Mo2Fe3Si in P63/mmc, No. 194 by r²SCAN => ΔE_f -0.18 eV per atom
Al3MoO6 in Ia-3, No. 206 by r2SCAN+U => ΔE_f -2.95 eV per atom